First-principles data

Task: estimate the PBEsol on r2SCAN geometries result for migration of the Sn interstitial in Ti₂N (space group P4₂/mnm) (remark: not checked against measurements).
Answer: E_m along [001] 0.63 eV, activation energy for migration in three dimensions 2.30 eV and solution energy at the highest saddle point, relative to bulk Sn 6.73 eV